{"formula": "Fe5Al3", "sg": "Cmmm", "case": "[001] axis strained uniaxially by +1.5%", "xc": "HSE06 hybrid DFT", "calculated band-gap energy [eV]": 0.0}
{"formula": "Cd3SnS2Se2", "sg": "Pmm2", "case": "in the Pb3SnS2Se2 lattice", "xc": "DFT (PBEsol)", "electronic DOS in a window of about ±0.2 eV centered on the Fermi energy [states/eV per atom]": 0.130}
{"formula": "CeCoSi", "sg": "P4/nmm", "xc": "DFT (PBEsol)", "spin polarisation near the Fermi level [%]": 76.29, "maximum local spin moment [μB]": 0.611}
{"formula": "NaSmSe2", "sg": "R-3m", "xc": "HSE06 hybrid DFT", "maximum local spin moment [μB]": 5.171}